Computed values

DFT-r2SCAN run on Hg2Zn2SSe3 in R3m, #160 finished: formation enthalpy = -0.52 eV/atom
DFT (LDA) run on RaSnO3 in Pm-3m, #221 finished: V/N = 14.2 A^3/atom
SevenNet-0 (machine-learned potential) run on ZnNi2In in P4/mmm, #123 finished: K0 = 140 GPa
DFT-HSE06 run on B19 VPt finished: frequency of the lowest Γ-point optical mode (negative values denote imaginary frequencies) = -42.60 cm^-1